Computed values

the GaAs(001)–PtGe interface was studied in r2SCAN meta-GGA, where its interface energy equals 0.66 J/m².